Simulation summary

| crystal | symmetry | case | method | remark | result |
|---|---|---|---|---|---|
| the Ti adatom on Al-terminated L10 TiAl(001) | - | ideal cut, lowest-energy termination | RPBE + transition-state theory with r2SCAN vibrations | the same calculation in r2SCAN missed its lab check on pure metals' adatoms; its lowest form is Ti on Al's site plus Al adatom; uses lower magnetic states in which it wasn't relaxed | log10 of the defect's own diffusion coefficient in cm²/s at 300 °C -16.2; log10 of the surface mass-transport diffusivity δD in cm³/s at 100 °C (stoichiometric crystal) -37.0; log10 of the surface mass-transport diffusivity δD in cm³/s at 300 °C (stoichiometric crystal) -27.4; log10 of the surface mass-transport diffusivity δD in cm³/s at 400 °C (stoichiometric crystal) -24.8 |
| (0001) surface of β-Si3N4 with 6.0 OH and 6.0 NH groups per square nanometre | - | reaction Mo(cht)(CO)3 → Mo(cht)(CO)2* + CO (Mo(cht)(CO)3 = tricarbonyl(cycloheptatriene)molybdenum), 1.50 nm² cell, gas at 10 Pa | transition-state theory on HSE06-D3(BJ)//r2SCAN+rVV10 | r2SCAN+rVV10 missed its lab check on sticking probabilities; a higher saddle may lie on the way; the slab has a lower form | Arrhenius activation energy of the reaction from the adsorbed state (250 °C) 1.50 eV; log10 of the rate constant of the reaction from the adsorbed state in s⁻¹ (250 °C) -1.9; log10 of the reverse rate constant in s⁻¹ (250 °C) 7.0; log10 of the reaction probability per collision (250 °C) -13.2 |
| hafnium(IV) oxide | Pca21, No. 29 | substitutional Ti on the Hf site next to substitutional F on the O site, in its lowest form at each charge | DFT (r2SCAN) | its two charges lie on unlike sites or axes; not checked against measurements | transition level above valence band (+1/0) 2.93 eV; pressure coefficient of the transition level's height above the valence band (+1/0) 15 meV/GPa; pressure coefficient of the transition level's depth below the conduction band (+1/0) -4 meV/GPa |
| amorphous phase of In-Ga-Zn-O with 3:1:1 cation stoichiometry | - | H atom (neighbours In at 1.85 Å (which has 4 O), In at 2.04 Å (4 O); nearest O at 2.68 and 2.85 Å) at an O vacancy holding one H (charge +1; as H on metal; the missing O was bonded to 2 In and 1 Zn; nearest metals In at 1.9 Å, In at 2.2 Å, Zn at 3.0 Å, Ga at 3.2 Å and In at 3.7 Å) | HSE06 on r2SCAN geometries | such values missed their lab check, which had only other elements; a learned potential made the glass; includes a lasting rearrangement of the glass | quadrupole coupling C_Q of ²H 0.062 MHz; field-gradient asymmetry η 0.08 |
| otherwise H-passivated Si(001)-(2×1) surface | - | gain peak (mostly the Ge-H stretch of GeH bonded to Ge and two Si) in the infrared difference spectrum (after less before, reacting groups only, field normal to the surface, 20 cm-1 line width) of the step SbH3(g) → SbH2* + H* (at the two atoms of one dimer (bare Ge and bare Ge)), 2.4 nm² cell | r2SCAN+rVV10 | not checked against measurements; this method's intensities are noisy on Si and Ge, and weak ones by twofold or more; the product may have lower forms | infrared intensity gained (per cell, as that of one line of the same height) 21 km/mol |
| (101) surface of α-cristobalite SiO2 with a single-silanol density of 4.9 nm⁻² | - | C atom (in C8H19MoN2; bonded to 3 H and C; one of 6 alike) of the adsorbed product of the step O-Mo(NtBu)2(NMe2)* → O-MoH(NtBu)2* + MeN=CH2 (earlier: Mo(NtBu)2(NMe2)2 binds at O-H and loses NMe2 as HNMe2), coverage 0.61 per nm² | PBEsol ΔSCF on r2SCAN+rVV10 geometries | its lab check passed, but had no case like this; the product may have lower forms | core-level C 1s binding energy (from the vacuum level of the adsorbate-free surface, calibrated to one measured line) 290.00 eV |
| clean amorphous InGaZnO4 surface | - | Cl atom (bonded to Hf, and to Ga of the surface) of intact adsorbed HfCl4, coverage 0.86 per nm² | PBEsol ΔSCF on r2SCAN+rVV10 geometries | not checked against measurements; one small patch, and a learned potential made the glass | core-level Cl 2p3/2 binding-energy shift (relative to Cl bonded to Hf in gaseous HfCl4) -1.45 eV |
| a shorted capacitor of tetragonal (P4mm) KNbO3 (001) between IrO2-ended SrIrO3(001) electrodes | - | 17 cation planes thick, ending in KO, cubic perovskite SrIrO3 strained to fit the film, abrupt single-domain model, planes counted from the interface that the polarization points away from | r2SCAN+rVV10 | not checked against measurements | out-of-plane polar cation-anion offset in cation plane 7 0.05 Å; out-of-plane polar cation-anion offset in cation plane 8 0.08 Å; out-of-plane polar cation-anion offset in cation plane 9 0.05 Å; out-of-plane polar cation-anion offset in cation plane 10 0.08 Å; out-of-plane polar cation-anion offset in cation plane 11 0.04 Å; out-of-plane polar cation-anion offset in cation plane 12 0.09 Å |
| surface reaction MoO2(NH)(ads) → MoO(OH)N(ads) on Mo/N-terminated β-Mo2N(001) | - | - | rev-vdW-DF2 | - | N-H distance in the transition state (breaking bond) 1.33 Å; H-O distance in the transition state (forming bond) 1.32 Å; magnitude of the transition state's imaginary frequency (rigid slab) 1693 cm-1; net Bader charge on the adsorbate in the transition state -1.35 e; zero-point correction to the forward barrier -0.12 eV |
| disilicon dinitride oxide | Cmc21, No. 36 | substitutional Gd on the Si site | DFT (r2SCAN) | - | distance from the Gd atom to its nearest neighbour, O (charge +3) 2.12 Å; displacement of the Gd atom from the lattice site (charge +3) 2.47 Å; distance from the Gd atom to its nearest neighbour, O (charge 0) 2.08 Å; displacement of the Gd atom from the lattice site (charge 0) 0.97 Å; distance from the Gd atom to its nearest neighbour, O (charge -1) 2.09 Å; displacement of the Gd atom from the lattice site (charge -1) 0.42 Å |
| the aqueous cleavage of the Mo-O bond of MoO2(OH)-OMoO2OH (a cluster model of MoO3) by HF with H3O⁺ | - | 3 further explicit waters, etchant at 1 mol/L, its parts already together, a path on which the metal first binds the new group | r2SCAN-D4/SMD//B3LYP-D4 | this method missed its lab check; rough, as its top isn't a saddle; B3LYP-D4 and ωB97M-V disagree, so the saddle may be misplaced; the metal has fewer neighbors than in many solids, so may react far more easily than its film; the metal may hold too few waters; ωB97M-V's barriers on metals are below measured ones; forms with a further bridge, which can be much lower, were left out | Gibbs energy barrier at 25 °C (largest rise from the reactants or any minimum reached first) 29.0 kJ/mol; log10 of the Eyring rate per bond in s⁻¹ (25 °C, 1 mol/L of preassociated etchant) 7.7 |
| a 5-layer stack of WS2 in AbA CaC AcA CaC AcA stacking | - | sites lettered from the bottom, anions in capitals | r2SCAN+rVV10 | not checked against measurements | mean electrostatic potential at layer 5's atoms minus layer 4's (from the bottom) -7.0 mV; electron transfer upward from layer 4 to layer 5 0.07 ×10¹² cm⁻² |